First-principles data

crystal; case; method; remark; lg(k/s⁻¹) per bond from Eyring theory at 80 °C and c(etchant) = 1 mol/L
the aqueous cleavage of the Ge-Si bond of GeH3-SiH3 (a cluster model of SiGe) by F⁻; 3 further explicit waters, etchant at 1 mol/L, direct path with no adduct; PBE0-D3(BJ)/SMD//B3LYP-D4; "this method missed its lab check; the change with temperature is unreliable; ωB97M-V's barriers for Ge and SiGe are far above those from measured etch rates"; -12.7